Computed values

At the HSE06 on r2SCAN geometries level, an O atom (bonded to 1 In, 1 Ga and 1 Zn; 3.74 Å from the defect) at interstitial H (charge -1; as a hydroxyl; nearest metals In at 2.5 Å, In at 2.5 Å, In at 2.7 Å, Zn at 2.8 Å and Zn at 2.8 Å) in InGaZnO₄ (amorphous, quench rate = 3 K/ps) (remark: such values missed their lab check; a learned potential made the glass; it may ionize in a larger cell; metals trap two of the electrons, and in HSE06 such forms are almost never as stable as charge +1; includes a lasting rearrangement of the glass) shows a quadrupole coupling C_Q of ¹⁷O of 5.66 MHz.